Computed values

hexagonal-diamond Ge (space group P63/mmc) by PET-MAD-S 1.6 (machine-learned potential) => bulk modulus B$_0$ 60 GPa; vs experimental value: Ge (4-coordinated, Fd-3m): bulk modulus 75 GPa
BaZrO$_3$ (barium zirconate) (space group I4/mcm), on the lattice of SrZrO3 by SCAN => calculated band gap E$_g$ 3.89 eV; vs experimental value: unstrained BaZrO3 (cubic perovskite, Pm-3m): band gap 5.3 eV
Mo$_3$InS$_3$ (space group P6$_3$/m) by LDA (remark: without LO-TO splitting) => highest phonon wavenumber at q = 0 (without LO–TO splitting) 370 cm⁻¹
M'-YTaO4 (space group P2/c), -2.4% biaxial strain in the (001) plane by GGA-PBEsol => average electron effective mass 1.79 mₑ